DFT results

W2MnB2 [P4/mbm] was studied in r2SCAN, where its magnetic moment per atom equals 0.00 Bohr magnetons per atom.

monoclinic LuSbO4 [#14] was studied in PBE, where its magnetic moment per atom equals 0.00 Bohr magnetons per atom.